compound & space group & case & functional & result \\
\hline
ZrTiCo2 & P42/mmc & - & BEEF-vdW & electronic DOS in a window of about ±0.4 eV centered on the Fermi energy 1.038 states/eV per atom; electron spin polarization in an energy window around E$_F$ 21.38 %; largest single-site spin moment (m$_{max}$) 1.042 μB \\
trigonal Pt$_4$Cu$_5$Al$_3$ & P3m1, no. 156 & at the lattice parameters of Ag$_4$Cu$_5$Al$_3$ & SOGGA & electronic DOS in a window of about ±0.4 eV centered on the Fermi energy 0.355 states/eV per atom \\
orthorhombic ordered Hf$_{0.5}$Ti$_{0.5}$Cr$_2$ & Pmma, no. 51 & -3% strain applied along the [100] axis & r²SCAN+rVV10 & electronic DOS in a window of about ±0.4 eV centered on the Fermi energy 0.623 states/eV per atom; strain energy per atom 8.120 meV/atom; uniaxial normal stress (compression negative) -6.143 GPa \\
monoclinic BaAgNiAl$_5$ & C2, no. 5 & - & GGA-PBEsol & electronic DOS in a window of about ±0.4 eV centered on the Fermi energy 0.322 states/eV per atom \\
trigonal NiTi & P$\bar{3}$, no. 147 & +1.12% shear deformation between [0001] and [1$\bar{1}$00] & GGA-PBEsol & electronic DOS in a window of about ±0.4 eV centered on the Fermi energy 1.187 states/eV per atom; strain energy per atom 0.206 meV/atom; τ 0.451 GPa \\
tetragonal MoPd$_9$Au$_2$ & I4/mmm, no. 139 & - & TM & electronic DOS in a window of about ±0.4 eV centered on the Fermi energy 1.008 states/eV per atom \\
tetragonal Zr$_5$GaSn$_2$ & I4/mcm, no. 140 & - & r²SCAN & electronic DOS in a window of about ±0.4 eV centered on the Fermi energy 0.884 states/eV per atom \\
tetragonal CaCoNiSiGe & P4mm, no. 99 & - & GGA-PBEsol & electronic DOS in a window of about ±0.4 eV centered on the Fermi energy 0.593 states/eV per atom \\